Rb₂LiScBr₆ (Fm3̄m, cubic) | r2SCAN with spin–orbit coupling | spin-splitting strength α in the conduction band 0.00 eV Å
Ba₂HfTiS₆ (Fm3̄m, cubic) | r2SCAN with spin–orbit coupling | spin-splitting strength α in the conduction band 0.00 eV Å
cubic perovskite barium hafnium sulfide | r2SCAN with spin–orbit coupling | spin-splitting strength α in the conduction band 0.00 eV Å
RaTiO3 (Pm-3m) | r2SCAN with spin–orbit coupling | spin-splitting strength α in the conduction band 0.00 eV Å
Sr3SbI3 (Pm-3m) | r2SCAN with spin–orbit coupling | spin-splitting strength α in the conduction band 0.00 eV Å
Ba2HfZrSe6 (Fm-3m) | r2SCAN with spin–orbit coupling | spin-splitting strength α in the conduction band 0.00 eV Å
Sr₂ZrTiO₆ (Fm3̄m, cubic) | r2SCAN with spin–orbit coupling | spin-splitting strength α in the conduction band 0.00 eV Å
Sr₂ZrO₂S₂ (I4/mmm, tetragonal) | r2SCAN with spin–orbit coupling | spin-splitting strength α in the conduction band 0.00 eV Å
molybdic oxide (Pm3̄m, cubic) | r2SCAN with spin–orbit coupling | spin-splitting strength α in the conduction band 0.00 eV Å
sodium metaniobate (Pm3̄m, cubic) | r2SCAN with spin–orbit coupling | spin-splitting strength α in the conduction band 0.00 eV Å
trizinc diphosphide (Ia3̄, cubic) | r2SCAN with spin–orbit coupling | spin-splitting strength α in the conduction band 0.00 eV Å